First-principles data

formula	space group	system	functional	nearest-neighbour Pd–Se distance, charge state +1 [Å]	displacement of Pd from the lattice site in charge state +1 [Å]	nearest-neighbour Pd–Se distance, charge state 0 [Å]	displacement of Pd from the lattice site in charge state 0 [Å]
rhombohedral Bi2Se3	R-3m, No. 166	point defect Pd(Bi)	r2SCAN+rVV10	2.55	0.34	2.54	0.30